Computed values

CF4 phase II / a fit to the RPA's screening (on r2SCAN's bands) / range-separation parameter of the model dielectric function: 1.51 Å⁻¹
Au2SiTe3 (P-1), treated as non-magnetic / r2SCAN+rVV10 / computed lowest direct bandgap: 0.28 eV
YNi3Al4O12 (Im-3) / r²SCAN / net magnetic moment μ: 0.15 Bohr magnetons per atom
Mo2C (Pnnm) / r²SCAN / net magnetic moment μ: 0.00 Bohr magnetons per atom
AuPdV (C2) / r²SCAN / D_calc: 12.69 g/cm³ / cohesive energy: 4.27 eV atom⁻¹ / total density of states (TDOS) at EF: 0.562 per eV per atom
Ti2Fe2O7 (C2/c) / r2SCAN+U / volume per atom: 10.2 Å^3/atom
Ru2VB (P2_1/m) / r²SCAN / net magnetic moment μ: 0.00 Bohr magnetons per atom
HgSrSb2O7 (Imma) / HSE06 / computed E_gap: 2.60 eV